Within rev-vdW-DF2, the band of the antisymmetric C-H stretch of CH3 bonded to N (the lower in wavenumber of 2 such; one mode per cell) at the reacting site after the step SiMe3(NMe2) → SiMe3* + NMe2* on bare (-111) surface of monoclinic HfO2 (1.3 nm² cell) (remark: such values missed their lab check in r2SCAN+rVV10; the product may have lower forms) is found to have a ν̃_harm of 2918 cm-1. A vacancy–H defect pair (Vac_O–H_i) in corundum (Al2O3) (charge +1, C2 symmetry, local vibrational mode: the 3rd highest of 3) was studied in HSE06 at r2SCAN's lattice (remark: the H fills the vacancy), where its ν_harm equals 964 cm-1. A B–Ga defect pair (BSi–GaSi) in quartz (SiO2) (space group P3_221) (charge -1, C1 symmetry, local vibrational mode: the only one, in a phonon gap) was studied in RPBE at r2SCAN's lattice (remark: its lab check passed, but had no case like this; may lie within the host's longitudinal optical band), where its ν_harm equals 871 cm-1. Within PBEsol at r2SCAN's lattice, a N–H defect pair (N_O–H_i) in B1 MgO (charge 0, C3v symmetry, local vibrational mode: the highest of 2, mainly a stretch of N-H) is found to have a ν_harm of 3304 cm-1. A C–H defect pair (C_B–H_i) in hexagonal BN (at the measured lattice, charge 0, C3v symmetry, local vibrational mode: the only one, mainly a stretch of C-H) was studied in DFT (PBEsol), where its ν_harm equals 2976 cm-1. Within PBEsol at r2SCAN's lattice, a Si–H defect pair (Si_As–H_i) in zinc-blende GaAs (space group F-43m) (charge 0, nearly C3v symmetry, local vibrational mode: the 3rd highest of 6, mainly a stretch of Ga-Si) is found to have a harmonic vibrational frequency (64-site supercell, single k-point) of 445 cm-1. Within r2SCAN+rVV10, the band of the skeletal bend at CH bonded to two C and Hf (mixed with the skeletal bend at Hf bonded to five C and three N; bend of CH bonded to two C and Hf; the higher in wavenumber of 2 such; 2 modes per cell) at the reacting site after the step N-H* + HfCp(NMe2)3 → N-Hf(C5H5)(NMe2)2* + HNMe2 on NH2/NH-terminated β-Si3N4(0001) (6.0 NH2 nm⁻², 6.0 NH nm⁻²) (1.5 nm² cell) (remark: such values missed their lab check in r2SCAN+rVV10; the product may have lower forms) is found to have an intensity-weighted harmonic frequency ΣI_iω_i/ΣI_i of 861 cm-1. A gain peak (mostly the umbrella of CH3 bonded to C) in the infrared difference spectrum (after less before, reacting groups only, field normal to the surface, 20 cm-1 line width) of the step O-H* + Hf(NEtMe)4 → O-Hf(NEtMe)3* + HNEtMe on Si(100)-(2×1) surface made up of H–Si–Si–OH dimers with all OH groups on one side of the row (1.2 nm² cell) was studied in r2SCAN+rVV10 (remark: the product may have lower forms), where its ν̃_harm equals 1395 cm-1.